First-principles data

At the r²SCAN ΔSCF level, an In atom (neighbours O at 2.07, 2.08, 2.14, 2.21, 2.38 and 2.38 Å; nearest metal Zn at 3.07 Å; 2.69 Å from the defect) at interstitial H (charge +1; as a hydroxyl; nearest metals Ga at 2.5 Å, Ga at 2.5 Å, In at 2.7 Å, In at 2.7 Å and In at 3.0 Å) in amorphous InGaZnO4 generated with a cooling rate of 3 K/ps (remark: not checked against measurements; a learned potential made the glass; without the cell's charged background, about 0.2 eV higher per unit of positive charge) shows an E_B(In 3d) − ⟨E_B(In 3d, defect-free film)⟩ of 0.24 eV.